First-principles data

Al(CH₃)₃(ads) on Al-precovered Ru(0001) with an Al areal density of 13.8 × 10^14 cm⁻² (lateral cell area: 1.02 nm²) was studied in RPBE//rev-vdW-DF2 (remark: the same calculation in rev-vdW-DF2 missed its lab check on clean surfaces; an adsorbed state may be short-lived; it binds differently on the clean surface), where its ΔE_ads relative to the clean surface (positive = weaker adsorption) equals 0.53 eV.

Within optB88-vdW//rev-vdW-DF2, MoOCl₄(ads) on Cl-precovered Mo(110) with an Cl areal density of 5.3 × 10^14 cm⁻² (lateral cell area: 1.12 nm²) (remark: the same calculation in rev-vdW-DF2 missed its lab check on clean surfaces; the layer rearranges into a higher form than its reference, and a lower one may exist; it may split as it lands; an adsorbed state may be short-lived) is found to have a ΔE_ads relative to the clean surface (positive = weaker adsorption) of 1.50 eV.